DFT results

We ran DFT-HSE06 on the V_Ga–H_i pair in GaAs (charge -1, spin 1/2, about Cs symmetry, nucleus: As with 4 Ga at 2.45 to 2.49 Å, 4.16 Å from the atom with the most spin, mean of 2 alike) (remark: probably depends on the cell's size; the isotropic part lacks core polarization; in a test radical the isotropic part was over 25% off the all-electron value) and found that its principal ⁷⁵As hyperfine value (smallest in size) is -0.28 MHz, its principal ⁷⁵As hyperfine value (middle in size) is -1.15 MHz and its principal ⁷⁵As hyperfine value (largest in size) is 49.2 MHz.